Computed values

ZnCuRbF6 in Imma, No. 74 by r2SCAN → nearest neighbours (Cu–F) 1.88 Å, nearest neighbours (Zn–F) 1.96 Å, nearest neighbours (Rb–F) 2.96 Å